DFT results

Task: estimate the r2SCAN meta-GGA result for N on O's site near the interface of amorphous HfO2 on amorphous InGa3Zn2O8 (1.5 Å into the amorphous InGa3Zn2O8 from interface 1, at a site bonded to 2 Ga + 1 Hf) (remark: one site in one model; one charge is only metastable; the glass itself may hold the carrier; a nearby site is lower; a lower state of another sort isn't counted; includes a wider rearrangement of the stack; not converged with the cell's size; an unsure charge correction; the same calculation in HSE06 missed its lab check).
Answer: trap energy ET − EV for the +3/+2 transition, with respect to the a-InGa3Zn2O8 valence band 1.91 eV

Q: What does HSE06 hybrid DFT give for substitutional N on an O site near the amorphous Al2O3/amorphous InGa3Zn2O8 interface (1.8 Å from interface 1 in a-Al2O3, coordinated by 2 Al and 1 Ga) (remark: one site in one model; this method missed its lab check)?
A: The trap energy ET − EV for the +1/0 transition, with respect to the a-InGa3Zn2O8 valence band is 1.92 eV, the (+1/0) charge transition level below the CBM of amorphous InGa3Zn2O8 is 0.94 eV, the trap energy ET − EV for the +1/0 transition, with respect to the a-Al2O3 valence band is 1.63 eV, the (+1/0) charge transition level below the CBM of amorphous Al2O3 is 3.81 eV, the trap energy ET − EV for the 0/-1 transition, with respect to the a-InGa3Zn2O8 valence band is 2.47 eV and the (0/-1) charge transition level below the CBM of amorphous InGa3Zn2O8 is 0.39 eV.